Simulation summary

crystal	space group	system	theory	remark	result
(101̄0) LaCl₃	-	reaction La* + 3 Cl* + 2 HCOOH(g) → La vacancy + LaCl(HCOO)2(g) + 2 HCl(g) at a top La atom (originally bonded to 8 Cl), surface unit cell of 1.96 nm²	RPBE//r2SCAN+rVV10	r2SCAN+rVV10 missed its lab check on which materials etch	net reaction energy per atom removed 2.08 eV
HCOOH adsorbed on bare bixbyite In2O3(111)	-	coverage 0.56 per nm², intact	r2SCAN+rVV10	at best metastable, as a reacted form is lower in r2SCAN+rVV10; a bond of the surface opens	adsorption energy E_ads (negative = exothermic) -1.15 eV
baddeleyite-type HfO₂	-	vacancy–Sc complex (V_O–Sc_Hf), charge +2, spin 1/2, on the O site with 3 Hf at a mean 2.08 Å, about C1 symmetry, nucleus: Hf with 7 O at 2.03 to 2.23 Å, 2.19 Å from the atom with the most spin	r2SCAN on HSE06 geometries	the isotropic part lacks core polarization	isotropic hyperfine coupling constant of ¹⁷⁷Hf -12.3 MHz; ¹⁷⁷Hf dipolar HFC A_dip (A∥ = A_iso + 2A_dip) -0.25 MHz
alpha-Al2O3	R-3c	interstitial Ni, charge +1, spin 1/2, about Ci symmetry, nucleus: O with 4 Al at 1.87 to 2.04 Å and 1 Ni at 2.13 Å, 2.13 Å from the atom with the most spin, mean of 2 alike	r2SCAN on HSE06 geometries	-	e²qQ/h for ¹⁷O 1.82 MHz; ∫(ρ↑ − ρ↓) dV over the atom's Voronoi cell -0.008 electrons
chlorine-modified wurtzite ZnO(101̄0) (formerly bare, O substituted by 2 Cl, 1.5 per nm²)	-	recoil ejection of Zn from the surface, kick along the outward normal to the Zn atom, which has 2 Zn-O and 2 Zn-Cl bonds to the surface and lies 2.85 Å below the highest atom, 1.34 nm² cell at 0 K, one trajectory after a recoil of 13.85 eV, the departing fragment being the kicked atoms with any ligands that hung on them, less any that have broken away	r2SCAN molecular dynamics	-	elevation gain of the departing fragment at 67.82 fs 3.54 Å; elevation gain of the departing fragment at 81.35 fs 4.07 Å; elevation gain of the departing fragment at 93.7 fs 4.51 Å; elevation gain of the departing fragment at 110.21 fs 5.05 Å; elevation gain of the departing fragment at 128.18 fs 5.55 Å; elevation gain of the departing fragment at 147.98 fs 6.03 Å
the reaction HCHO* → HCO* + H* on Ru(0001) precovered with 1.3 cod per nm²	-	1.59 nm² cell, cod: 1,5-cyclooctadiene	rev-vdW-DF2	this method missed its lab check on clean surfaces' barriers	intrinsic activation energy of the surface step, from the adsorbed reactant 0.24 eV; activation energy of the reverse reaction from the separately adsorbed products 0.63 eV
GaN	-	Ga–Cd complex (Gaᵢ–Cd_Ga), most stable geometry for each charge state	DD-r2SCAN	not checked against measurements	minimum principal component of the elastic dipole tensor for q = 0 (positive = expansive) 22.2 eV; intermediate eigenvalue of the elastic dipole tensor in charge state 0 (positive for lattice expansion) 27.9 eV; largest principal value of the elastic dipole tensor in charge state 0 (positive for lattice expansion) 48.3 eV
bare Nb(110)	-	ordered monolayer of the carboxylic acid C9H18O2 (R-COOH → RCOO* + ½ H2, R = octyl), 3.72 molecules per nm², 2 per cell	optB88-vdW on rev-vdW-DF2 geometries	not checked against measurements; a carboxylate has bent over, and binds through its carbon too	ΔE_rxn per molecule (vs uncoated surface + gas, negative if favourable) -4.13 eV
adsorbate-free RuO₂(110)	-	ordered monolayer of the alcohol C8H18O (R-OH → RO* + H*, R = octyl, H* on a surface anion), 5.1 × 10¹⁴ molecules/cm², 2 per cell	BEEF-vdW on rev-vdW-DF2 geometries	this kind of calculation missed its lab check; r2SCAN+rVV10's magnetism here may be an artefact; such changes were mostly too negative; protons moved, so the layer isn't quite the equation's product; without spin, though the layer may be magnetic	Φ_coated − Φ_uncoated -1.29 eV
In-Ga-O in the amorphous phase (In:Ga at. ratio 2:1)	-	O atom (bonded to 3 In and 1 Ga; 2.36 Å from the defect) at an O vacancy holding two H (charge +2; as one H on metal and a hydroxyl; the missing O was bonded to 2 In and 1 Ga; nearest metals Ga at 1.9 Å, In at 2.2 Å, In at 2.2 Å, In at 3.4 Å and In at 3.7 Å)	DFT-r2SCAN	such values missed their lab check; a learned potential made the glass	¹⁷O quadrupolar coupling constant C_Q 2.18 MHz; electric-field-gradient (EFG) asymmetry η 0.86
antipolar orthorhombic (Pbca) ZrO2 with La on 6.25% of the cation sites and compensating vacancies on 1.56% of the O sites	-	clamped to the polar phase's (001) plane at 0% biaxial strain, in its own lowest orientation, one quasi-random Zr30La2O63 cell	DFT-r2SCAN	not checked against measurements	smallest pseudocubic lattice constant 5.099 Å; middle pseudocubic lattice parameter 5.129 Å; long-axis lattice parameter of the pseudocubic cell 5.317 Å
gaseous PdI2	-	name: palladium diiodide	binary-encounter-Bethe (BEB) theory on G0W0 levels//ωB97X-D3(BJ)	not checked against measurements	total EI cross section (10 eV) 0.559 Å²; total EI cross section (12 eV) 2.23 Å²; total EI cross section (15 eV) 5.28 Å²; total EI cross section (20 eV) 9.15 Å²; total EI cross section (30 eV) 13.8 Å²; total EI cross section (50 eV) 16.9 Å²
monoclinic ZrO₂	-	O–Ti complex (Oᵢ–Ti_Zr), charge -1, spin 1/2, about C1 symmetry, nucleus: Ti with 7 O at 1.84 to 2.61 Å, part of the defect, 3.64 Å from the atom with the most spin	PBEsol on HSE06 geometries	transition-metal guests' couplings missed their lab check; this charge is never the stable one	isotropic HFCC of titanium-47 -0.17 MHz; dipolar hyperfine constant T for ⁴⁷Ti (A∥ = a_iso + 2T) -0.08 MHz
ZrHfO₄	No. 7	F–Al complex (F_O–Al_Zr), alloy with ordered site occupancies, energetically preferred defect structure taken separately for each charge	DD-r2SCAN	not checked against measurements	(-/0) level relative to the valence band maximum 5.82 eV; pressure coefficient of the (0/-1) transition level relative to the valence band maximum 14 meV/GPa; shift per unit pressure of the (0/-1) trap depth measured from the conduction band edge, EC − ET -1 meV/GPa
amorphous In-Ga-Zn oxide (In:Ga:Zn = 1:4:1)	-	O atom (bonded to 1 In and 3 Ga; 2.42 Å from the defect) at interstitial H (charge -1; as a hydroxyl; nearest metals Ga at 2.3 Å, Zn at 2.6 Å, Ga at 2.6 Å, In at 2.8 Å and Zn at 2.9 Å)	LAK on r2SCAN geometries	such values missed their lab check; a learned potential made the glass; metals trap two of the electrons, and in HSE06 such forms are almost never as stable as charge +1; includes a lasting rearrangement of the glass	¹⁷O quadrupolar coupling constant C_Q -2.53 MHz
wurtzite Al₀.₆₇Sc₀.₃₃N(0001) capacitor with short-circuited Mo(110) electrodes	-	8 cation planes thick, ordered alloy with zigzag chains of the rarer cation, bcc Mo strained to fit the film, abrupt single-domain model, with Sc in place of all the outermost cations at its top interface, polarized toward the top interface	TASK on r2SCAN+rVV10 geometries	not checked against measurements	top-interface n-type SBH change from its stoichiometric value 0.91 eV
reaction Al(EtCp)(CH3)2* → Al(EtCp)(CH3)* + CH3* on Al/Ru-terminated RuAl(110)	-	-	harmonic transition-state theory on rev-vdW-DF2	this method missed its lab check on barriers; an adsorbate's ring lies on the surface, and has nearly left its metal	log10 of the forward rate constant in s⁻¹ at 200 °C 13.0; log10 of the forward rate constant in s⁻¹ at 300 °C 13.0; log10 of the forward rate constant in s⁻¹ at 400 °C 13.0; log10 of the site-normalized backward rate constant in s⁻¹ at unit coverages, 300 °C 10.8
interstitial H in amorphous In-Si-Zn oxide (In:Si:Zn = 3:1:2)	-	mean over sites	DD-PBE0 + transition-state theory with r2SCAN prefactors	a learned potential made the glass; not checked against measurements	common logarithm of the proton jump frequency in s⁻¹ from one O to another over the lowest barrier, charge state +1, at 100 °C 4.8; common logarithm of the proton jump frequency in s⁻¹ from one O to another over the lowest barrier, charge state +1, at 250 °C 7.2; common logarithm of the proton jump frequency in s⁻¹ from one O to another over the lowest barrier, charge state +1, at 400 °C 8.6
adsorbate-free MgO(100)	-	ordered monolayer of the alcohol C18H38O (R-OH → RO* + H*, R = octadecyl, H* on a surface anion)	r2SCAN+rVV10 on rev-vdW-DF2 geometries	not checked against measurements; a small difference, which magnifies errors; at one density or more, protons moved, so the layer isn't quite the equation's product	incremental reaction energy per added molecule (3.25 → 3.79 nm⁻², negative if exothermic) -1.6 eV; incremental reaction energy per added molecule (3.79 → 4.55 nm⁻², negative if exothermic) -3.3 eV
α-quartz GeO₂	-	Si–F complex (Si_Ge–F_O), charge 0, spin 1/2, about C1 symmetry, nucleus: F with 1 Si at 1.60 Å, part of the defect, 2.54 Å from the atom with the most spin	PBEsol on HSE06 geometries	this charge is never the stable one	∫(ρ↑ − ρ↓) dV over the atom's Voronoi cell 0.087 electrons
protolytic elimination of HCl from NbCl₄F + HF to form NbCl₃F₂ in the gas phase	-	-	ωB97X-D3(BJ)	-	entropy of reaction at 298 K and 1 bar -2.1 J/(mol K); zero-point vibrational energy contribution to the heat of reaction -4.2 kJ mol⁻¹
gaseous C8H24B2N2 (SMILES CC(C)(C)[NH+]1[BH2-][NH+](C(C)(C)C)[BH2-]1)	-	from the crystal with space group Pbca, 4 formula units per primitive cell	rev-vdW-DF2	-	total dipole moment μ_tot 0.94 D; lowest harmonic frequency ω_min 39 1/cm; mean B–N bond distance 1.607 Å
antiparallel bilayer of GaSe-type AlSe midway between AbbA BaaB and AbbA CbbC stacking	-	sites labeled bottom to top, uppercase for anions and lowercase for cations	optB86b-vdW	not checked against measurements; sensitive to the choice of valence shells	E − E(AbbA BaaB) 12.67 meV per unit cell; vertical distance between the nearest atomic planes of adjacent layers 3.384 Å
glassy InGaZnO₄	-	Zn atom (bonded to 5 O; 3.68 Å from the defect) at an O vacancy with one H 2.4 Å away (charge -1; as H on metal; the missing O was bonded to 3 In and 1 Ga; the metals nearest to the vacant site are Ga at 1.4 Å, In at 1.9 Å, In at 2.1 Å, In at 2.5 Å and Ga at 3.4 Å)	DFT-r2SCAN	such values missed their lab check; a learned potential made the glass; it may ionize in a larger cell; metals trap two of the electrons, and in HSE06 such forms are almost never as stable as charge +1	⁶⁷Zn C_Q 28.4 MHz; electric-field-gradient (EFG) asymmetry η 0.53
polar orthorhombic (Pca21) Hf0.5Zr0.5O2 with La on 6.25% of the cation sites and Cl on 3.12% of the anion sites	-	stress-free, one quasi-random Hf15Zr15La2O62Cl2 cell	r2SCAN+rVV10	-	calculated density 8.045 g cm⁻³; effective polar phonon frequency 292 1/cm
Cl interstitial in amorphous In-Ga-Zn-O (In:Ga:Zn = 2:1:1)	-	charge -1, as a chloride ion, with Cl bonded to Ga at 2.49 Å, In at 2.68 Å, In at 2.74 Å, In at 2.93 Å	DFT-r2SCAN	a learned potential made the glass	highest harmonic vibrational frequency of the defect atoms (host fixed) 251 1/cm; net charge on that Cl (Bader partitioning) -0.69 e
amorphous phase of In-Ga-Zn-O with 3:1:1 cation stoichiometry	-	In atom (bonded to 6 O; 3.15 Å from the defect) at interstitial H (charge -1; as H on metal; nearest metals In at 1.8 Å, In at 1.9 Å, In at 3.1 Å, In at 3.3 Å and Ga at 3.4 Å)	HSE06 on r2SCAN geometries	such values missed their lab check, which had only other elements; a learned potential made the glass; usually not the lowest form at this charge	C_Q(¹¹⁵In) -257 MHz
dissociation of adsorbed SiH₂I₂ into adsorbed SiHI₂ and H on the I-covered, Si-terminated NbSi₂(101̄2) surface (5.2 I nm⁻²)	-	1.53 nm² surface supercell	RPBE//rev-vdW-DF2	the surface itself rearranges	activation energy of the reverse reaction from the separately adsorbed products 0.88 eV
4-atom Fe cluster on TiN(111) terminated by a complete F layer at the positions of the next N layer	-	lowest-energy geometry found, no chemical reaction with the support	RPBE	the same calculation in r2SCAN+rVV10 missed its lab check; rests on an intact structure that is metastable against reacting with the surface; an idealized termination	energy gain per atom on clustering of isolated adatoms (positive if clustering is favorable) 1.53 eV; ΔE for detaching one adatom to infinite separation on the surface 2.48 eV; ΔE per atom relative to bulk metal 2.39 eV; energy released per atom on forming the adsorbed cluster from free gas-phase atoms (positive if exothermic) 1.88 eV; splitting energy into 2-atom + 2-atom adsorbed clusters 2.80 eV
adsorbate-free InSb(110)	-	reaction SiH4(g) → SiH3* + H* (dissociative adsorption; SiH3 goes to the Sb atom and H to the In atom) at two bonded surface atoms (bare In and bare Sb), surface cell area 1.80 nm²	transition-state theory on ωB97M-V//r2SCAN+rVV10	r2SCAN+rVV10 missed its lab check on barriers	log rate (base 10, s⁻¹ per free site) with the gas at 1 Torr as the initial state, at 300 °C -8.0; log rate (base 10, s⁻¹ per free site) with the gas at 1 Torr as the initial state, at 400 °C -6.3; log rate (base 10, s⁻¹ per free site) with the gas at 1 Torr as the initial state, at 500 °C -5.1; log10 of the rate constant in s⁻¹ from the adsorbed state at 300 °C -1.7; log10 of the rate constant in s⁻¹ from the adsorbed state at 400 °C 0.3; log10 of the rate constant in s⁻¹ from the adsorbed state at 500 °C 1.8
Pca2_1 Hf₀.₅Zr₀.₅O₂(111) ferroelectric capacitor with Rh(111) electrodes under short-circuit boundary conditions	-	6 cation planes thick, ordered alloy, fcc Rh strained to fit the film, abrupt single-domain model, polarization counted from cubic fluorite, with 1/2 O removed and 1/2 F added for each outermost cation at its top interface, polarized toward the top interface, at the interface that the polarization points away from	r2SCAN+rVV10	not checked against measurements	interplanar distance from the film's interfacial cation layer to the nearest electrode plane 2.87 Å; buckling of the first electrode layer 0.15 Å; Q_Bader/A of the electrode's nearer half 0.92 e/nm²; avg. Bader charge, outermost film O -1.23 e; height of the film's outermost O atom relative to its last cation plane 0.98 Å
Si-Br hydrolysis (aq., HF-assisted, SiH(SiH₃)₂-Br cluster for post-halogen-etch Si)	-	with 3 extra explicit water molecules and 1 M etchant, via an associative route	ωB97M-V/C-PCM//B3LYP-D4	this method missed its lab check; counts from a minimum that may not be reached; rough, as its top isn't a saddle	maximum Gibbs energy rise from the reactants or any on- or off-path minimum to a later transition state at 25 °C 32.5 kJ mol⁻¹